ωB97M-V/C-PCM//B3LYP-D4 gives the hydrolytic cleavage of the Si-O bond in aqueous Si(CH$_3$)$_2$(OH)-OH (a cluster representing a low-k OSG dielectric) (associative reaction in pure water with 3 more waters included explicitly) (remark: this method missed its lab check; in ωB97M-V/SMD it lies below a neighboring minimum, so is no barrier from that side) a relative free energy of the second transition structure (H transfer) at 25 °C, with the sum of the isolated reactants set to zero of 126.7 kJ mol⁻¹ and a ΔG(TS3, H transfer) vs. separated reactants at 25 °C of 131.0 kJ mol⁻¹.
ωB97X-D3(BJ) predicts that the reactant complex of the gas-phase abstraction Pt(MeCp)(CH3)3 + CF3 → Pt(MeCp)(CH2)(CH3)2 + CHF3 (doublet) has an entropy minus the summed entropies of the isolated reactants, all at 1 bar and 298 K of -157.5 J/(mol K), a sum of Hirshfeld atomic charges Σq over the fragment from reactant 1 of -0.03 e and a net spin population on the first reactant fragment of 0.06.